Calculated properties

−2%-strained AlN/GaN heterojunction with a 14 ML barrier, a top contact of TiC and In incorporated in channel plane 4 by LDA (remark: planes in order from the GaN) → sheet concentration Ns 21.3 10¹²/cm², average ΦB 2.44 eV, min. buckling of a nitride atomic layer 0.58 Å, 2DEG depth z_2DEG 7.74 Å, subband splitting energy 1.16 eV
−2%-strained heterostructure on GaN with the barrier sequence (AlN)_10(GaN)_2, a top contact of TiN and In incorporated in channel plane 4 by PBEsol (remark: planes in order from the GaN) → sheet concentration Ns 21.7 10¹²/cm², average ΦB 1.87 eV, min. buckling of a nitride atomic layer 0.59 Å, 2DEG depth z_2DEG 7.85 Å, subband splitting energy 1.14 eV